## Cu3Au-type Ni3Pt, Hf(Ni) center, 1 in every 24 substituted
GGA-PBEsol results
lattice constant a: 3.627 Å
average of the 12 shortest interatomic distances from the doping site: 2.625 Å
change in average atomic volume: 2.226 %